## BiAg2NaCl6 (C2/m), temperature: 300
PET-OMAD, anharmonic (SCPH), static frequency at 300 K (on a structure that the potential relaxed and DFT didn't) results
lowest static optical phonon frequency at Γ (SCPH, ML potential, 300 K): 32 1/cm